{"compound": "Ga2 Ge2 O7", "space_group": "P21/c", "method": "LDA", "remark": "doubtful: it includes the strain energy of another functional's geometry", "formation energy per atom [eV/atom]": -2.0}
{"compound": "Mg-Rh-Ni-In compound MgRhNiIn", "space_group": "F-43m", "method": "r²SCAN+rVV10", "formation energy per atom [eV/atom]": -0.4}
{"compound": "MgCd5Hg2Se8", "space_group": "Cm", "method": "PET-OMAD-S (machine-learned potential)", "formation energy per atom [eV/atom]": -0.6}
{"compound": "Ge4 P4 Ru1", "space_group": "P1", "method": "r²SCAN", "formation energy per atom [eV/atom]": -0.3}
{"compound": "In1 Sb2 Te4", "space_group": "R-3m", "method": "LDA", "formation energy per atom [eV/atom]": -0.2}
{"compound": "Nb-Pb compound Nb8Pb", "space_group": "I4/mmm", "method": "SevenNet-0 (machine-learned potential)", "formation energy per atom [eV/atom]": 0.1}
{"compound": "BiSb7O4S8", "space_group": "I4mm", "method": "r²SCAN+D3(BJ)", "formation energy per atom [eV/atom]": -0.7}
{"compound": "Cd2Ge2PBiAs2", "space_group": "C2", "method": "r²SCAN", "remark": "doubtful: it includes the strain energy of another functional's geometry", "formation energy per atom [eV/atom]": -0.1}
{"compound": "BaGa2Ge2 (barium gallium germanide)", "space_group": "P-3m1", "method": "PBEsol", "formation energy per atom [eV/atom]": -0.4}
{"compound": "Al2 Ga2 In1 N6 Y1", "space_group": "C2", "method": "SevenNet-l3i5+D3(BJ) (machine-learned potential)", "formation energy per atom [eV/atom]": -0.9}
{"compound": "Na4AgI5", "space_group": "R-3m", "method": "PET-OMat-S (machine-learned potential)", "formation energy per atom [eV/atom]": -1.2}
{"compound": "Sc3ZnAl3Si2 (scandium zinc aluminum silicide)", "space_group": "P-62m", "method": "r²SCAN", "formation energy per atom [eV/atom]": -0.6}
{"compound": "ordered Hf0.25Ti1.75CN", "space_group": "R3m", "method": "PBEsol", "formation energy per atom [eV/atom]": -1.4}
{"compound": "Pb4Sb2O", "space_group": "I4mm", "method": "SevenNet-0 (machine-learned potential)", "remark": "doubtful: it relaxed to a cell whose proportions differ from the given one's by over 8%", "formation energy per atom [eV/atom]": -0.2}
{"compound": "Mn5FeGeGa", "space_group": "Amm2", "method": "HSE06", "remark": "doubtful", "formation energy per atom [eV/atom]": 0.0}
{"compound": "Y4InSe3 (yttrium indium selenide)", "space_group": "I4/mmm", "method": "r²SCAN", "formation energy per atom [eV/atom]": -1.7}